First-principles data

alpha-Si3N4 in P31c, interstitial Au; r2SCAN; Bader charge of the Au atom in charge state +1: 0.35 e; Bader charge of the Au atom in charge state 0: -0.17 e; Bader charge of the Au atom in charge state -1: -0.68 e; Bader charge of the Au atom in charge state -3: -0.73 e; Bader charge of the Au atom in charge state -5: -0.69 e
sinoite (disilicon dinitride oxide), substitutional gold on the silicon site (AuSi); r2SCAN; Bader charge of the Au atom in charge state +2: 1.19 e; Bader charge of the Au atom in charge state 0: 1.06 e; Bader charge of the Au atom in charge state -1: 0.93 e; Bader charge of the Au atom in charge state -2: 0.66 e; Bader charge of the Au atom in charge state -3: 0.21 e; Bader charge of the Au atom in charge state -5: -0.61 e